Calculated properties

1. Hf₂Co₂In in #65: r²SCAN E_form -0.30 eV/atom
2. La₆Mn₄P₄O₇ in #166: r²SCAN density 5.61 g/cm^3, E_hull (compound itself excluded from the hull) 58 meV per atom, cohesive energy (E_coh) 5.85 eV/atom
3. Ta₃Co₇B₂ in #166: PBE density 11.99 g/cm^3, E_hull (compound itself excluded from the hull) 46 meV per atom, cohesive energy (E_coh) 6.36 eV/atom, Fermi-level density of states 0.75 per eV per atom
4. Cs₃BAs₂ in #15: HSE06 calculated min. direct gap 2.33 eV
5. ZrVSb in #139: r²SCAN net spin moment 0.00 μ_B/atom
6. Au₃ScCl₆ in #12: r2SCAN+rVV10 net spin moment 0.00 μ_B/atom
7. CsCu₃ZrS₄ in #20: r2SCAN+rVV10 volume per atom 21.5 Å^3/atom
8. Na₃LuO₃ in #194: r²SCAN net spin moment 0.00 μ_B/atom